{"formula": "tungsten trioxide", "sg": "P-42₁m", "case": "(100) plane strained biaxially by -2.25%", "xc": "TM", "mean in-plane stress, positive in tension [GPa]": -1.903}